compound  space group  method  result  observed
MoSe2  P-6m2  HSE06+D3  calculated lowest direct bandgap 2.13 eV; crystal density 6.79 g/cm3; decomposition energy ΔEd (compound minus competing phases) 51 meV per atom  MoSe2 (P63/mmc): smallest direct gap 1.55 eV (single crystal, 300 K, A exciton transition energy, exciton binding not added, piezoreflectance); MoSe2 (hexagonal, P63/mmc): density 6.9 g/cm³ (298 K)
NaTlSe  P4/nmm  DFT-HSE06  calculated lowest direct bandgap 1.78 eV  -